Computed values

We ran LDA on BaP2V2 (I4/mmm) and found that its computed band-gap energy is 0.0 eV.
We ran mBEEF on AgAu (Pmma) and found that its electronic density of states near the Fermi level (within about 0.4 eV) is 0.260 states/eV per atom and its ΔE_mix vs. P63/mmc Au and P63/mmc Ag is -75.32 meV/atom.
When Al3Ga2N5 (Imm2) is calculated with PBEsol (remark: without LO-TO splitting), the maximum zone-center phonon frequency (no LO-TO splitting) is 764 cm⁻¹.
When Rb2Mg2PBi (P4mm) is calculated with PBEsol, the E_f is -0.5 eV per atom.